Ni$_5$Ag$_3$ in Cmmm | EAM (force field) | incompressibility 122 GPa
YCu$_4$P$_2$ in P4$_2$/mnm, P$_{Cu}$ (q = 0) center, 28-atom cell | HISS | DOS near E$_F$ (about ±0.4 eV) 0.159 states/eV per atom
tetragonal Pt6FeCr in P4/mmm, tetragonal, point defect Ru_Fe, substitution level 1/4 | r2SCAN | unit-cell parameter a 3.903 Å | cell parameter along the c axis 7.813 Å | ⟨d⟩ from the doped site to its 12 NNs 2.764 Å | relative change in mean atomic volume 0.555 %
η-Mn3N2 in I4/mmm | SevenNet-0 (machine-learned potential) (remark: not the ground state) | formation energy from the elements -0.2 eV per atom; vs experiment: formation enthalpy = -191.63 kJ/mol, or -0.39722 eV/atom (298 K)